DFT results

Crystal, Symmetry, Case, Functional, Remark, Result
MgTe, "P4_2/mnm, tetragonal", -1% strain applied along the [100] axis, r²SCAN, -, median optical transition energy 5.647 eV; strain energy -0.063 meV atom⁻¹; stress along the uniaxial loading direction (positive for tension) 0.010 GPa
TlYbF3, Pm-3m, -, HLE17, 4f levels left out, median optical transition energy 9.594 eV
PbSrAsBr, R3m, -, r2SCAN+rVV10, -, median optical transition energy 4.244 eV
Mg2InSbO6, "R3, rhombohedral", +2% strain applied along the [0001] axis, GGA-PBEsol, -, median optical transition energy 8.478 eV; strain energy 2.677 meV atom⁻¹; stress along the uniaxial loading direction (positive for tension) 4.072 GPa